First-principles data

Er2TeS2 (space group Immm, No. 71), P(S) center / r2SCAN+rVV10, against HSE06's band edges (remark: 4f levels left out) / defect's deepest level, from the nearer band edge 0.67 eV / dopant's acceptor level above the valence-band top 0.67 eV
orthorhombic CsPbCl3 (space group Pnma, No. 62), S(Cl) center / r2SCAN+rVV10, against HSE06's band edges / defect's deepest level, from the nearer band edge 1.03 eV / defect's donor level, below the conduction-band bottom 3.14 eV / defect's acceptor level, above the valence-band top 1.03 eV